Calculated properties

Task: estimate the PET-MAD-S 1.6 (machine-learned potential) result for In3S2Se2 (No. 74).
Answer: G_VRH 15.28 GPa, E_Hill 42.06 GPa, ω_max(Γ) of the simulation cell 262.4 cm⁻¹, Voigt-Reuss-Hill Poisson ratio ν_VRH 0.377, isotropic aggregate VP 3.852 km/s and polycrystalline transverse sound velocity 1.714 km/s

Q: What does PET-OMat-S (machine-learned potential) give for Co5Ni6Pt (No. 6)?
A: The G_VRH is 94.47 GPa, the E_Hill is 242.9 GPa, the ω_max(Γ) of the simulation cell is 278.7 cm⁻¹, the energy relative to the composition-weighted average of NiPt and NiCo in their P2/m forms is 8.872 meV atom⁻¹, the Voigt-Reuss-Hill Poisson ratio ν_VRH is 0.286 and the isotropic aggregate VP is 5.526 km/s.

Q: What does MACE-MPA-0 (machine-learned potential) give for As2BaLaNi2 (No. 164)?
A: The G_VRH is 37.20 GPa, the E_Hill is 94.67 GPa, the single-crystal elastic constant C11 is 131.1 GPa, the single-crystal elastic constant C12 is 52.39 GPa, the single-crystal elastic constant C13 is 39.75 GPa and the single-crystal elastic constant C33 is 104.7 GPa.

Task: estimate the PET-MAD-S 1.6 (machine-learned potential) result for CaF6In (No. 225).
Answer: G_VRH 19.00 GPa, E_Hill 51.20 GPa, single-crystal elastic constant C11 135.3 GPa, single-crystal elastic constant C12 16.23 GPa, single-crystal elastic constant C44 6.58 GPa and Voigt-Reuss-Hill Poisson ratio ν_VRH 0.347